With rSCAN, we obtain for wurtzite CdS in P63mc (+0.5% uniaxial strain along [1-100]) a hole conductivity effective mass (directional harmonic mean) of 0.424 m_e. In the lab, unstrained CdS (P63mc) shows a hole mass of 0.8 m_e (density-of-states). Calculations on monoclinic Ag2AuGaF6 in C2/m with HLE17 yield a hole conductivity effective mass (directional harmonic mean) of 2.864 m_e.